According to vdW-DF3-opt2, a (110) slab of orthorhombic Ba4GaO (space group Pmn2_1) (12.4 Å film) (remark: doubtful: it includes the strain energy of another functional's geometry) has a specific surface energy of 0.46 J m⁻². At the r2SCAN+SOC level, a (100) slab of tetragonal YSc2Sb3 (space group I4/mmm) (6.3 Å film) (remark: doubtful: it includes the strain energy of another functional's geometry) shows a specific surface energy of 1.17 J m⁻².